HSE gives Ga substituting for Ge (site 1 of 8) in TaNb2MoGe8 (space group Pm) (1 in 16) a substitutional energy of 0.7 eV.
HSEsol gives Al7BSb8 (space group Imm2) an electron band mass of 0.19 mₑ.
HSE12 gives the (100) surface of Cs2NbSeCl5 (space group I4mm) (10.9 Å film) a computed energy gap of 3.1 eV.
r2SCAN+D3(BJ)-ATM gives a N_C center (next to 3 Mo and 3 Ti) in Ti₂MoC₂Si (space group P-6m2, no. 187) (1/16 substitution) a density of electronic states g(E) within roughly 0.4 eV on either side of the Fermi level of 0.396 states/eV per atom.
GGA-PBEsol predicts that CrIr (101) (space group P4/mmm, no. 123) (10.7 Å thick) (remark: doubtful) has a computed energy gap of 0.0 eV.
DD-r2SCANH predicts that Ge substituting for Sn in Cd2SnSe4 (space group I-4) (1 in 5) has a computed widest band gap in the vicinity of the Fermi level of 2.138 eV and a computed energy gap between occupied and unoccupied states of 2.138 eV.
vdW-DF-cx gives ilmenite-type MgGeO₃ (10-11) (8.2 Å thick) (remark: doubtful: it includes the strain energy of another functional's geometry) a surface formation energy of 1.9 J/m^2.
HSE gives Zn substituting for Ni in MnNiN2 (space group I-42d) (1 in 8) (remark: doubtful: it includes the strain energy of another functional's geometry) a substitutional energy of -0.4 eV.
BEEF-vdW gives a Ba_Sr center (next to 8 Ag and 4 Zn) in Sr₂Ag₃Zn (space group Fmmm, no. 69) (1/12 substitution) a density of electronic states g(E) within roughly 0.4 eV on either side of the Fermi level of 0.521 states/eV per atom.
HSE predicts that La₃Ni₂Au₂ (space group P-1, no. 2) has an average volume per atom of 24 Å^3/atom.
TM gives SrCoRuGe₂ (100) (space group I-4m2, no. 119) (8.2 Å thick) a VBM depth below vacuum of 4.1 eV.
DFT-LDA gives an isolated sheet of Ti₂Pt₃Se₁₀ (space group C2/m, no. 12) (1L) an electron affinity χ of 5.3 eV.
PET-OMat-S (machine-learned potential) predicts that a neutral Vac_Yb center in YbPd₂Si₂ (space group I4/mmm, no. 139) (25-atom simulation cell, with respect to the elemental phases) has a formation energy of 3.8 eV.
r2SCAN+rVV10 predicts that AgZnPO₄ (space group I-4, no. 82) (remark: doubtful) has a harmonic mean of the directional hole effective masses of 4.221 mₑ.
MACE-MPA-0 (machine-learned potential) gives ordered SrTe₀.₇₅Se₁.₂₅ (space group P1, no. 1) (remark: doubtful) a ΔH_mix relative to SrSe₂ (C2/c) and SrTe₂ (C2/c) of 18.65 meV per atom.
MEAM (force field) predicts that Ni₇Al₃ (space group C2/m, no. 12) has an average volume per atom of 12 Å^3/atom.
r²SCAN predicts that VMnFeCo (110) (space group F-43m, no. 216) (4.0 Å thick) (remark: doubtful) has an average distance from each atom to its closest neighbor of 2.406 Å, a film thickness (nucleus to nucleus) of 2.293 Å and a minimum atomic pair distance r_min of 2.353 Å.
PET-MAD-S 1.6 (machine-learned potential) predicts that CuAlSe₂ (101) (space group P4₂/m, no. 84) (4.2 Å thick) has a surface formation energy of 0.4 J/m^2.
HSE gives a (110) thin film of LiCl (thickness ≈ 12 Å, Na substituted for the outermost Li) a computed Eg (direct) of 4.462 eV.
r²SCAN predicts that Sc₄Ru₂PdGa (11-20) (space group R-3m, no. 166) (9.1 Å thick) has an average distance from each atom to its closest neighbor of 2.695 Å, a film thickness (nucleus to nucleus) of 7.166 Å and a minimum atomic pair distance r_min of 2.580 Å.
r²SCAN predicts that W₃GeSi₅ (110) (space group I4mm, no. 107) (4.6 Å thick) has a density of electronic states g(E) within roughly 0.2 eV on either side of the Fermi level of 0.692 states/eV per atom.
r²SCAN predicts that Cu3Ni3Sb2 (space group Fmmm) has an average bond length from Cu to its 12 closest atoms of 2.666 Å.
GGA-PBEsol predicts that Au₄SiO₄ (space group P4₂/n, no. 86) has an arithmetic mean of the Voigt and Reuss shear moduli of 11.24 GPa, a Young's modulus E in the Hill approximation of 32.23 GPa, a C11 of 95.62 GPa, a C12 of 72.91 GPa, a C13 of 97.85 GPa and a C33 of 123.1 GPa.
DFT-LDA predicts that RhNiCuZn (110) (space group F-43m, no. 216) (8.2 Å thick) has a density of electronic states g(E) within roughly 0.2 eV on either side of the Fermi level of 1.390 states/eV per atom, a spin polarization ratio near the Fermi energy of -30.86 % and a largest local spin magnetic moment μ_spin of 0.356 Bohr magnetons.